Computed values

amorphous HfO2 surface bearing 6.7 OH groups per nm², (cyclopentadienyl)trimethoxohafnium adsorbed on a full inhibitor layer of bis(dimethylamino)dimethylsilane (bound by SiMe2(NMe2)2 + H* → SiC4H12N* + C2H7N; 1.7 per nm²), cell footprint 1.19 nm²; r²SCAN+rVV10 (remark: one patch of a glass that a learned potential made); shortest H–H distance between the molecule and the surface 2.08 Å; height of the precursor Hf atom above the topmost heavy atom of the undisturbed layer 0.6 Å; Bader charge of the adsorbate -0.01 e
H-passivated InP(001) with a 2×2 reconstruction, reaction Ga(C2H5)3(g) + H* → Ga(C2H5)2* + C2H6(g) (exchange with a surface group; the molecule's C atom bonds to the surface group's H atom, and the rest of the molecule stays on the surface) at a surface P atom, 1.39 nm² periodic cell with one H atom on every dimer; HSE06-D3(BJ)//r²SCAN+rVV10 (remark: not checked against measurements); E_ads before reaction (negative = bound) -1.46 eV; E(separated products) − E(separated reactants) -1.79 eV; reaction energy ΔE, separated reactants → adsorbed products (before desorption) -1.69 eV
a-Si3N4 with 4.3 NH2/nm² and 4.3 NH/nm², reaction N-H* + Ru(EtCp)(NC4H4) → N-Ru(NC4H4)* + EtCpH (Ru(EtCp)(NC4H4) = (ethylcyclopentadienyl)(pyrrolyl)ruthenium), cell footprint 1.16 nm²; rev-vdW-DF2//r²SCAN+rVV10 (remark: not checked against measurements; a structure isn't fully relaxed; its edge-sharing tetrahedra may be unusually reactive; one patch of a glass that a learned potential made; the slab has a lower form); E(separated products) − E(separated reactants) 2.85 eV; byproduct desorption energy, E_des 2.02 eV
polar orthorhombic (Pca21) ZrO2 with Er on 6.25% of the cation sites and compensating vacancies on 1.56% of the O sites, ε_biax = 0%, (111) film, one Zr30Er2O63 SQS, monodomain, axes: 1 long, 3 along P (P = 0 in fluorite); r²SCAN+rVV10; frozen-ion piezoelectric stress coefficient e33 0.61 C/m2; ionic contribution to the piezoelectric coefficient e33 -2.04 C/m2; C33 at fixed internal atomic coordinates 417 GPa